At the PBEsol on HSE06 geometries level, Ru substituting for Ga in GaP (gallium phosphide) (charge -1, spin 1, about C3v symmetry, nucleus: Ga with 4 P at 2.34 to 2.37 Å, 3.85 Å from the atom with the most spin, mean of 6 alike) (remark: the ground state is unsure) shows a site spin magnetisation (Voronoi-cell integration) of 0.032 electrons. According to RPBE ΔSCF on r2SCAN+rVV10 geometries, a surface Ru atom (bonded to H, 6 Al and 4 Ru; level with the adsorbate-free surface's top heavy atom) beside intact adsorbed (2,4-dimethylpentadienyl)(ethylcyclopentadienyl)ruthenium on bare RuAl(110) (coverage 1.00 per nm²) (remark: its lab check passed, but had no case like this; partly dissociated, with a bond stretched by over 18%; its calibration, in a metal, may not carry over) has a Ru 3d5/2 BE (vs. EF, one-point calibration to experiment) of 278.51 eV. According to ωB97M-V/C-PCM//B3LYP-D4, the aqueous etch step in which acid hydrolysis with H3O⁺ breaks the Si-N bond of SiF2-NH in silicon nitride modeled as the ring cluster SiF2NH(SiH2NH) (with 3 extra water molecules treated explicitly, 1 mol L⁻¹ etchant, direct pathway involving no adduct) (remark: this method missed its lab check) has a Gibbs free energy of association of the separated reactants into the reactant complex at 25 °C of 39.9 kJ mol⁻¹ and a ΔG of the product complex vs. separated reactants (25 °C) of -113.5 kJ mol⁻¹. At the ωB97M-V//r2SCAN+rVV10 level, the ligand transfer F* + AlF(CH3)2 → CH3* + AlF2(CH3), which hands CH3 to a top Si atom (originally bonded to 3 O and 1 F) on α-cristobalite SiO2(101) at a surface fluorine density of 4.9 nm⁻² (1.63 nm² surface cell) (remark: r2SCAN+rVV10 missed its lab check on barriers; a higher saddle may lie on the way) shows an activation energy Ea, referenced to the adsorbed state of 0.89 eV, an energy of the TS referenced to the separated reactants of 0.30 eV, a reverse activation barrier relative to an intermediate of 1.63 eV and an overall activation energy with desorption included, taken as the largest climb from any state to a later one of 0.89 eV. According to binary-encounter-Bethe (BEB) theory on G0W0 levels//ωB97X-D3(BJ), gaseous CF3CHO (name: trifluoroacetaldehyde) (remark: this method missed its lab check) has a peak value of the total electron ionisation cross-section Q_ion of 8.19 Å². According to harmonic transition-state theory on optB88-vdW//rev-vdW-DF2, the reaction C2H5* + O* → CH3CH* + OH* on the Ir(100) surface (remark: the same calculation in rev-vdW-DF2 missed its lab check on barriers) has a log10 of the forward rate coefficient in s⁻¹ per surface site at 200 °C, for unit coverages of the reactants of 6.2, a log10 of the forward rate coefficient in s⁻¹ per surface site at 300 °C, for unit coverages of the reactants of 7.3, a log10 of the forward rate coefficient in s⁻¹ per surface site at 400 °C, for unit coverages of the reactants of 8.0 and a log₁₀(k_−1/s⁻¹), reverse step, per site with θ = 1 for each reacting adsorbate, T = 300 °C of 3.9. According to r2SCAN+rVV10, the reaction O-H* + O-Ti(C5Me5)(OMe)2* → (O)2Ti(C5Me5)(OMe)* + MeOH (later ligand exchange; following O-H* + Ti(C5Me5)(OMe)3 → O-Ti(C5Me5)(OMe)2* + MeOH; the grafted Ti is bonded to one O of the surface) on hydroxylated TiO2 (anatase) (001), 4.7 terminal OH/nm^2 (1.28 nm² surface cell) (remark: not checked against measurements) has a ΔE to the non-interacting products (reaction energy) of 0.59 eV, a reaction energy to separated products at the most favorable site found of 0.41 eV, a ΔE_rxn (adsorbed products, before desorption) of 0.09 eV and an E_des of the gaseous product of 0.49 eV. At the HSE06 on r2SCAN geometries level, a Ga atom (bonded to 5 O; 3.38 Å from the defect) at an O vacancy (charge +2; the missing O was bonded to 3 Ga; nearest metals Ga at 2.0 Å, Ga at 2.0 Å, Ga at 2.3 Å, Ga at 2.8 Å and Ga at 3.0 Å) in amorphous In-Ga oxide (In:Ga = 1:5) (remark: such values missed their lab check; a learned potential made the glass) shows a C_Q(⁷¹Ga) of 22.6 MHz. At the PBEsol on HSE06 geometries level, a W–O defect pair (W_Hf–O_i) in monoclinic hafnium oxide (space group P21/c) (charge -1, spin 1/2, about C1 symmetry, nucleus: Hf with 8 O at 2.06 to 2.44 Å, 3.4 Å from the atom with the most spin) (remark: hardly checked against measurements for such a metal; the isotropic part lacks core polarization) shows a ¹⁷⁷Hf isotropic hyperfine parameter a_iso of 31.7 MHz and an axial part (A∥ − A_iso)/2 of the ¹⁷⁷Hf hyperfine tensor of 0.69 MHz. According to PBEsol + defect scattering theory, an O–vacancy defect pair (O_i–Va_V) in Al3V (vanadium trialuminide) (space group I4/mmm) (D0₂₂ phase) (remark: not checked against measurements; only the initial slope, as a whole at.% may add far less) has a direction-averaged residual resistivity per atomic percent in the dilute limit of 105 μΩ cm per at.%. According to binary-encounter-Bethe (BEB) theory on G0W0 levels//ωB97X-D3(BJ), gaseous HfPh(OMe)3 (name: trimethoxo(phenyl)hafnium) (remark: not checked against measurements) has a peak value of the total electron ionisation cross-section Q_ion of 34.1 Å² and an energy of the electron-impact ionisation cross-section maximum of 75 eV. At the PBEsol on r2SCAN geometries level, vacancy-mediated Zr diffusion in intermetallic RuTi (space group Pm-3m) (replacing titanium, with a titanium-site vacancy as its partner) (remark: not checked against measurements; an upper bound; activation energies built on it missed their lab check) shows an Em (3D) of 2.64 eV and a maximum saddle-point energy of the dopant-moving jumps, with the lowest dopant–vacancy pair as zero of 2.47 eV. At the ωB97X-D3(BJ) level, the transition state of the gas-phase protolysis HfCl3F + HCl → HfCl4 + HF (singlet path) shows a length of the breaking Hf–F bond of 2.10 Å, a Hf–F Mayer BO (bond being broken) of 0.56, a length of the breaking H–Cl bond of 1.51 Å, a H–Cl Mayer BO (bond being broken) of 0.54, a r_Hf–Cl (forming bond) of 2.62 Å and a Hf–Cl Mayer bond order (forming bond) of 0.55. According to LAK on r2SCAN geometries, an In atom (bonded to 6 O at 2.12 to 2.42 Å) in non-crystalline In2O3 (quenched structure 6, no defects) (remark: such values missed their lab check, which had only other elements; a learned potential made the glass) has a nuclear quadrupole interaction constant C_Q(¹¹⁵In) of 152 MHz. According to harmonic transition-state theory on RPBE//rev-vdW-DF2, the reaction CH3CH(CH3)OH* → CH3CH(CH3)O* + H* on Ru(0001) precovered with 5.9 CH3 per nm² (1.02 nm² cell) (remark: may be too fast, as any rise to the separated fragments isn't counted; the reactant is unbound in this method, so this means little) has a log10(k1/s⁻¹), forward step, T = 200 °C of 7.1, a log10(k1/s⁻¹), forward step, T = 300 °C of 8.0 and a log10(k1/s⁻¹), forward step, T = 400 °C of 8.7. At the HSE06 on r2SCAN geometries level, an O atom (bonded to 1 In and 2 Ga; 3.16 Å from the defect) at an O vacancy holding two H (charge 0; as two H on metals; the missing O was bonded to 1 In, 2 Ga and 1 Zn; nearest metals Ga at 2.0 Å, Ga at 2.2 Å, In at 2.3 Å, Zn at 2.8 Å and Ga at 3.4 Å) in amorphous mixed oxide of indium, gallium and zinc in the atomic proportions 2:3:1 (remark: such values missed their lab check; a learned potential made the glass) shows a C_Q(¹⁷O) of 5.24 MHz. According to transition-state theory on rev-vdW-DF2//r2SCAN+rVV10, the etch step (*Si)2(*SiBr)SiBr + H2O(g) + H2O(g) → (*Si)2(*SiBr)Si(OH) + HBr(g) + H2O(g) (H2O replacing Br, with a second H2O as the proton's relay) on Br-terminated Si(100)-(2×1) (one Br per dimer atom) (1.18 nm² surface cell) (remark: r2SCAN+rVV10 missed its lab check on barriers; the products lie above the transition state) has a log10 of the forward rate constant (s⁻¹) at 25 °C, starting from the adsorbed reactant of -0.6, a log10 of the forward rate constant (s⁻¹) at 250 °C, starting from the adsorbed reactant of 3.0 and a log10 of the forward rate constant (s⁻¹) at 600 °C, starting from the adsorbed reactant of 4.7. According to HSE06 at r2SCAN's lattice, a F–P defect pair (F_N–P_N) in GaN (gallium nitride) (defect charge +2, Cs point symmetry) has a mean P–Ga distance over 4 neighbors of the defect P atom in a 72-site cell with one k-point of 2.207 Å and a mean F–Ga distance over 4 neighbors of the defect F atom in a 72-site cell with one k-point of 2.206 Å. At the ωB97M-V/SMD//B3LYP-D4 with 12 explicit outer waters level, [Si(C9H6NO)(OH)4]⁻(aq) (trigonal bipyramidal, singlet, ligand bound by 1 phenolic O; ligand, in any protonation state: 8-hydroxyquinolinate) shows a summed IAO partial charge of the outer waters of -0.35 e. At the HSE06 on r2SCAN geometries level, a recoiling As atom in InGaAs2 (CuAu-ordered zinc blende structure, bonded to 2 Ga and 2 In, 144-atom cell at 0 K, kicked along [0.53 -1 -0.79], 57° from pointing at a bonded neighbour, on a line that passes 1.5 Å from the In atom 4.7 Å ahead, one trajectory after a recoil of 11.9 eV) (remark: not checked against measurements) shows a trajectory maximum of E_pot − E_pot(perfect crystal) of 9.97 eV. At the r2SCAN-D4//ωB97X-D3(BJ) (ωB97X-V for some structures) level, the gas-phase reaction MoOF4 + Si(OCH3)(OSiH3)3 → Mo(OSi(OSiH3)3)(CH3O)F4 (second reactant: a molecular model of a methoxy group; surface modeled: silica) (remark: not checked against measurements) shows a molar reaction enthalpy ΔrH at T = 298 K of -45.9 kJ mol⁻¹. According to PBEsol with spin-orbit coupling, monolayer CuLaP2S6 in the CuInP2S6 structure (downward-pointing dipole, relaxed from a polar starting structure) (remark: not checked against measurements; another form is lower than the polar one) has an Ev(Γ) vs. top-surface vacuum level of -6.074 eV and a K-point conduction-band minimum (CBM) measured from the upper-surface vacuum level of -4.145 eV. According to HISS, a B–Si defect pair (B_Si–Si_N) in beta-silicon nitride (3-coordinate N site, mean N–Si bond length 1.73 Å, spin-only moments 0 μB (charge +2) and 1 μB (charge +1)) (remark: this method missed its lab check) has a (2+/+) CTL above the VBM of 1.99 eV and a (2+/+) CTL below the CBM of 4.63 eV. At the DFT-r2SCAN level, calcium- and silicon-codoped wurtzite Al0.67Sc0.33N, with 2.08% and 2.08% of cation sites occupied, respectively (zero external stress, single Al30Sc16SiCaN48 SQS cell, concerted ferroelectric switching via layered hexagonal geometry) (remark: not checked against measurements) shows a polarization switching barrier of 101.5 meV per formula unit, a ΔE between final and initial polarization states, E_final − E_initial, with dopants kept on their original sites of 9.8 meV per formula unit and a ½ΔP on switching, c-axis component of 111.1 μC/cm2.